gold (001) (12.4 Å film) was studied in rSCAN, where its density of states within about 0.2 eV of the Fermi energy equals 0.251 states/eV per atom.

Within AM05, a (0001) film of LiHg3 (about 7 Å thick, with Zn for the outermost Hg) (remark: doubtful) is found to have a density of states within about 0.2 eV of the Fermi energy of 0.393 states/eV per atom.

L10 AuCu in P4/mmm was studied in PBE+D3(BJ), where its density of states within about 0.2 eV of the Fermi energy equals 0.305 states/eV per atom and its avg. Fermi velocity v_F equals 11.06 10⁵ m/s.

C3GeSi3Sn in P3m1 was studied in PBEsol+D3, where its density of states within about 0.2 eV of the Fermi energy equals 0.150 states/eV per atom.

PtSc2Zn (110) in Fm-3m (9.3 Å film) was studied in DFT (LDA), where its density of states within about 0.2 eV of the Fermi energy equals 0.784 states/eV per atom.

A sheet of HfSe4Sn in P2/m (1 layer) was studied in DFT (LDA), where its density of states within about 0.2 eV of the Fermi energy equals 0.230 states/eV per atom.

CoH6Sr2 (111) in Fm-3m (12.9 Å film) was studied in DFT-PBE, where its density of states within about 0.2 eV of the Fermi energy equals 0.223 states/eV per atom.

A (110) film of nickel monoaluminide (about 8 Å thick, with Pt for the outermost Al) was studied in revPBE, where its density of states within about 0.2 eV of the Fermi energy equals 0.772 states/eV per atom.

SnGeSi in C2/m was studied in DFT-PBEsol (remark: doubtful), where its density of states within about 0.2 eV of the Fermi energy equals 0.030 states/eV per atom.

Mn2SeTe (11-20) in R3m (6.3 Å film) was studied in DFT-PBEsol (remark: not the ground state), where its density of states within about 0.2 eV of the Fermi energy equals 0.578 states/eV per atom, its spin polarisation near the Fermi level equals 52.90 % and its largest local magnetic moment (spin contribution) equals 4.096 Bohr magnetons.

Within DFT (LDA), a sheet of As2Cl2VZr in Pm (1 layer) is found to have a density of states within about 0.2 eV of the Fermi energy of 0.684 states/eV per atom, a spin polarisation near the Fermi level of 48.02 % and a largest local magnetic moment (spin contribution) of 0.722 Bohr magnetons.

Within DFT-PBEsol, O4RuW (010) in Cmmm (3.4 Å film) is found to have a density of states within about 0.2 eV of the Fermi energy of 1.123 states/eV per atom.